Simulation summary

[PET-OMat-S (machine-learned potential)] cobalt(II) selenide in P6_3/mmc, at a pressure of 2 GPa: minimum optical phonon frequency ω_min at the Γ point (imaginary modes negative) = 90.40 1/cm
[PBE+D3(BJ)] SnTiSe4 in P-3m1: minimum optical phonon frequency ω_min at the Γ point (imaginary modes negative) = 24.99 1/cm
[PET-OMAD-S (machine-learned potential)] ScGa5N6 in Cm: minimum optical phonon frequency ω_min at the Γ point (imaginary modes negative) = 122.6 1/cm
[PBEsol] LaPtSb in P-6m2: minimum optical phonon frequency ω_min at the Γ point (imaginary modes negative) = -39.84 1/cm